DFT results

Within r2SCAN ΔSCF on r2SCAN+rVV10 geometries, a C atom (bonded to H, C and Co, and to 3 Cu of the surface) of intact adsorbed dicobalt hexacarbonyl tert-butylacetylene on bare (111)-oriented copper surface (coverage 0.67 per nm²) (remark: not checked against measurements; partly dissociated, with a bond stretched by over 18%) is found to have a core-level C 1s binding-energy shift (relative to C bonded to H, C and 2 Co in gaseous CCTBA, after adding the adsorbate-free surface's work function) of -2.00 eV, an initial-state part of the C 1s shift (relative to C bonded to H, C and 2 Co in gaseous CCTBA, after adding the adsorbate-free surface's work function) of 0.34 eV and a final-state (screening) part of the C 1s shift (relative to C bonded to H, C and 2 Co in gaseous CCTBA, after adding the adsorbate-free surface's work function) of -2.34 eV.